## TeOBr2 in Imm2, (010) surface
r2SCAN+rVV10 results
ionization potential (IP): 6.9 eV